First-principles data

We ran Meep, on r²SCAN on KPd3Tl2 intermetallic (P6/mmm) and found that its wire-grid PER at 248 nm is 14.6 dB and its optical transmission through the wire-grid polarizer (WGP) at 248 nm is 39 %. When NiSb2O6 (P42/mnm) is calculated with Meep, on r²SCAN+U with the gap of HSE06, the wire-grid PER at 248 nm is 6.9 dB and the optical transmission through the wire-grid polarizer (WGP) at 248 nm is 77 %. When ScPt6Sn intermetallic (Fm-3m) is calculated with Meep, on r²SCAN, the wire-grid PER at 248 nm is 24.0 dB and the optical transmission through the wire-grid polarizer (WGP) at 248 nm is 47 %. We ran Meep, on r²SCAN on Ba2ScIrO6 (Fm-3m) and found that its wire-grid PER at 248 nm is 13.7 dB and its optical transmission through the wire-grid polarizer (WGP) at 248 nm is 63 %. When the gallium vanadium oxide GaVO4 (C2/m) is calculated with Meep, on r²SCAN+U with the gap of HSE06, the wire-grid PER at 248 nm is 11.4 dB and the optical transmission through the wire-grid polarizer (WGP) at 248 nm is 65 %. We ran an index that was given by hand on CoNi3Ga intermetallic (R-3m) (gap: HSE06, wavelength: 248, period: 100, width: 30, height: 150) (remark: with an index that was given by hand) and found that its wire-grid PER at 248 nm is 23.8 dB, its optical transmission through the wire-grid polarizer (WGP) at 248 nm is 45 %, its index of refraction of the film at 248 nm is 1.69 and its Im(ñ) of the film at 248 nm is 2.08. We ran Meep, on r²SCAN on the barium bismuth oxide Ba8Bi10O27 (R-3) and found that its wire-grid PER at 248 nm is 16.2 dB and its optical transmission through the wire-grid polarizer (WGP) at 248 nm is 54 %. We ran Meep, on r²SCAN on the titanium indium oxide Ti3InO (Cmcm) and found that its wire-grid PER at 248 nm is 26.5 dB and its optical transmission through the wire-grid polarizer (WGP) at 248 nm is 45 %. We ran Meep, on r²SCAN on Ba3NiIr2O9 (P63/mmc) and found that its wire-grid PER at 248 nm is 26.9 dB and its optical transmission through the wire-grid polarizer (WGP) at 248 nm is 48 %. When CrNi6In intermetallic (P4/mmm) is calculated with Meep, on r²SCAN, the wire-grid PER at 248 nm is 21.7 dB and the optical transmission through the wire-grid polarizer (WGP) at 248 nm is 43 %. We ran Meep, on r²SCAN on the sodium chromium telluride NaCr2Te4 (P2/m) and found that its wire-grid PER at 248 nm is 24.7 dB and its optical transmission through the wire-grid polarizer (WGP) at 248 nm is 44 %. We ran Meep, on r²SCAN on La4Ni2InB6 (Cmmm) and found that its wire-grid PER at 248 nm is 23.9 dB and its optical transmission through the wire-grid polarizer (WGP) at 248 nm is 45 %.